Computed values

hexagonal cobalt carbodiimide [P63/mmc] by r2SCAN => ΔHf 0.18 eV atom⁻¹
tetragonal B2 C1 Se1 [I-42d] by DD-RSH-CAM => theoretical smallest direct gap 1.651 eV
monoclinic Hf1 S6 Sn1 Ta1 [Cm] by LDA => DOS near EF (about ±0.2 eV) 0.246 states/eV per atom
trigonal Cd6 Hg2 S7 Se1 [P3m1], ε_biax = +2% in the (11-20) plane by PBEsol (remark: doubtful: the gap is so narrow that the bands may be crossed or inverted) => theoretical VBM–CBM gap 0.07 eV